Al2CO (R-3m) by r2SCAN meta-GGA → B_0 204 GPa